PBEsol on r2SCAN+rVV10 geometries run on V_O at the 180° (100) domain wall in orthorhombic Pca2_1 Hf0.5Zr0.5O2, with the tetragonal pattern reversed and the polar layers in register, cations ordered in planes that alternate along c, charge +1, defect at (0.25, 0.75, 0.25) of the non-polar parent's cell, 3-fold O site, one defect per 51 Å² of wall, wall moving with oxygen crossing the cation plane (remark: not checked against measurements) finished: pristine-wall migration barrier for the same area of wall = 0.116 eV
HSE06 on r2SCAN+rVV10 geometries run on V_O at the 180° (100) domain wall in orthorhombic Pca2_1 HfO2, with the tetragonal pattern reversed and the polar layers in register, charge +2, defect at (0.25, 0.25, 0.25) of the non-polar parent's cell, 4-fold O site, one defect per 51 Å² of wall, wall moving with oxygen crossing the cation plane (remark: not checked against measurements) finished: pristine-wall migration barrier for the same area of wall = 0.097 eV
r2SCAN on r2SCAN+rVV10 geometries run on Al in place of Hf paired with a vacancy of O at the 180° domain wall on (010) in polar orthorhombic (Pca21) Hf0.5Zr0.5O2, with the tetragonal pattern kept and the polar layers in register, cations ordered in planes that alternate along c, charge +1, defect at (0, 0, 0) and (0.25, -0.25, -0.25) of the non-polar parent's cell, 3-fold O site, one defect per 53 Å² of wall, wall moving with oxygen staying in its cation tetrahedron (remark: not checked against measurements) finished: pristine-wall migration barrier for the same area of wall = 0.158 eV
r2SCAN+rVV10 run on Sm substituting for Hf at the 180° domain wall on (010) in ferroelectric orthorhombic (Pca2_1) Hf0.5Zr0.5O2, cations ordered in alternating (001) layers, Pbca-type wall reversing the tetragonal pattern but keeping polar-layer registry, q = -1 defect on the (0, 0, 0) site of the paraelectric parent cell, one per 53 Å² of wall, switching path with O going through the cation plane (remark: not checked against measurements) finished: pristine-wall migration barrier for the same area of wall = 0.743 eV